With LAK on r²SCAN geometries, we obtain for an O atom (bonded to 1 In, 1 Ga and 1 Zn; 2.88 Å from the defect) at interstitial H (charge -1; as H on metal; nearest metals Ga at 1.6 Å, Zn at 1.8 Å, Ga at 2.9 Å, In at 3.0 Å and Ga at 3.2 Å) in amorphous-phase InGaZnO4 (remark: such values missed their lab check; a learned potential made the glass; usually not the lowest form at this charge; the sign means little, as η is near 1) a ¹⁷O quadrupole coupling constant (C_Q) of -3.56 MHz.